monoclinic Ga5AlP6 [Cm, monoclinic] / GGA-PBE / ΔE_f -0.5 eV/atom
Hf2RuNi [Fm-3m] / GGA-PBE / ΔE_f -0.5 eV/atom